crystal, symmetry, functional, result
RbGdMnS3, Cmcm, r²SCAN+rVV10, formation energy -1.78 eV/atom
Al3Ge, Pm-3m, DFT (r2SCAN), absorption of a small sphere in water (400 to 700 nm) 2.2 μm²/μm³; absorption of a small sphere in water (700 to 1350 nm) 0.77 μm²/μm³
RbScGeSe3, P21/m, r²SCAN+rVV10 shifted to the HSE06 gap, computed onset above band gap 0.12 eV; onset of direct absorption at 10 per μm 2.23 eV; direct absorption at 589 nm 5.5 per μm; efficiency of an ideal solar cell 0.5 μm thick by direct absorption 27.0 %
ScCuZnIn, F-43m, DFT (r2SCAN), "electrons per atom (filled shells, In 5s) 1.3; band centre from the Fermi level (filled shells, In 5s) -6.94 eV; electrons per atom (filled shells, In 5p) 3.1; band centre from the Fermi level (filled shells, In 5p) -3.48 eV"